Simulation summary

When the reaction O-[C4H12NSi]* + Hf(OtBu)4 → O-Hf(OtBu)3* + [C4H12NSi]OtBu (Hf(OtBu)4 = tetrakis(tert-butoxo)hafnium) at a full inhibitor layer of bis(dimethylamino)dimethylsilane (bound by SiMe2(NMe2)2 + H* → SiC4H12N* + C2H7N; 1.7 per nm²) on amorphous HfO2 with 6.7 OH per nm² (1.19 nm² cell, gas at 10 Pa) is calculated with transition-state theory on HSE06-D3(BJ)//r²SCAN+rVV10 (remark: not checked against measurements; crowded by its periodic images; from a constrained structure, not a true saddle; one patch of a glass that a learned potential made; with estimated vibrations), the log10 of the rate constant of the reaction from the adsorbed state in s⁻¹ (250 °C) is -12.9.